DFT results

Within transition-state theory on optB88-vdW//r²SCAN+rVV10, dimethylbis(methylcyclopentadienyl)hafnium adsorbed on a full inhibitor layer of aniline (bound by aniline → C6H6N* + ½ H2; 2.7 per nm²) on clean W(110) (cell footprint 1.48 nm², gas pressure set to 10 Pa) (remark: not checked against measurements; with estimated vibrations) is found to have a log10 θeq of the intact molecule at 250 °C, neglecting reactions of -5.4.
Bis(cyclopentadienyl)ruthenium adsorbed on α-cristobalite SiO2(101) with 4.9 Si-H per nm² (1.63 nm² cell) was studied in r²SCAN+rVV10, where its supercell dipole moment change due to adsorption, positive when the positive end points to the vacuum equals 0.05 e Å, its zero-point energy correction to the adsorption energy equals 0.03 eV and its adsorption entropy from harmonic vibrational frequencies at 250 °C and 1 bar equals -159 J/(mol K).
Within transition-state theory on rev-vdW-DF2//r²SCAN+rVV10, the reaction O-[C3H9Si]* + ZnEt2 → O-ZnEt* + [C3H9Si]Et (ZnEt2 = diethylzinc) at a full inhibitor layer of (dimethylamino)trimethylsilane (bound by SiMe3(NMe2) + H* → SiC3H9* + C2H7N; 2.5 per nm²), less one molecule per cell, on amorphous HfO2 with 6.7 OH per nm² (1.19 nm² cell, gas at 10 Pa) (remark: not checked against measurements; one patch of a glass that a learned potential made; with estimated vibrations) is found to have a log10 of the site-normalised net rate (s⁻¹) at 150 °C, parallel reactions not considered of -17.9, a log10 of the site-normalised net rate (s⁻¹) at 250 °C, parallel reactions not considered of -14.6 and a log10 of the site-normalised net rate (s⁻¹) at 350 °C, parallel reactions not considered of -12.4.
Within optB88-vdW//r²SCAN+rVV10, the reaction Mo(CO)6 → Mo(CO)5* + CO* at a full inhibitor layer of pyridine (bound by pyridine → C5H4N* + ½ H2; 4.5 per nm²), less one molecule per cell, on clean TiN (100) facet (surface cell area 1.78 nm²) (remark: not checked against measurements; its electronic state is in doubt) is found to have an activation barrier relative to the adsorbed state of 1.18 eV.
Within r²SCAN+rVV10, the reaction Hf(OiPr)4 → Hf(OiPr)3* + OiPr* (Hf(OiPr)4 = tetraisopropoxohafnium) at a full inhibitor layer of acetic acid (bound by AcOH → C2H3O2* + ½ H2; 6.7 per nm²), less one molecule per cell, on clean Cu(111) (surface cell area 1.48 nm²) (remark: the inhibitors move aside, over an unknown barrier) is found to have a Hf–O distance of the forming or breaking bond in the activated complex of 2.96 Å and an O–Cu distance of the forming or breaking bond in the activated complex of 2.08 Å.
Within optB88-vdW//r²SCAN+rVV10, the reaction MoCl5 → MoCl4* + Cl* at a full inhibitor layer of (dimethylamino)trimethylsilane (bound by SiMe3(NMe2) → SiC3H9* + C2H6N*; 1.1 per nm²) on Ru(0001) with a (2×2) overlayer of 0.25 ML O in hcp hollow sites (surface cell area 1.76 nm²) (remark: not checked against measurements; the inhibitors move aside, over an unknown barrier) is found to have a transition-state level, with the zero of energy at the separated reactants of -3.15 eV, an activation barrier relative to the adsorbed state of 0.40 eV, a change in transition-state energy due to the inhibitor (inhibited − uninhibited, most favorable site on each) of 0.34 eV and a reaction energy to the adsorbed products, relative to the separated reactants of -3.89 eV.